DFT results

* aqueous [CrO3(C2H4O2)], tetrahedral, singlet, ligand bound by 1 carboxyl O, protonated at carboxyl O; ligand, in any protonation state: acetate: ωB97M-V/SMD//B3LYP-D4 with no outer waters Cr-O(carboxyl) bond order (Wiberg) 0.41, smallest Cr–O Wiberg index among the oxo groups 1.58, max WBI(Cr–O_oxo) 1.66
* aqueous [CrO2(C3H3O4)(OH)], tetrahedral, singlet, ligand bound by 1 carboxyl O, protonated at carboxyl O; ligand, in any protonation state: malonate: ωB97M-V/SMD//B3LYP-D4 with no outer waters Cr-O(carboxyl) bond order (Wiberg) 0.65, Cr–O(oxo) WBI 1.84, chromium–hydroxo Wiberg bond order (WBO) 0.93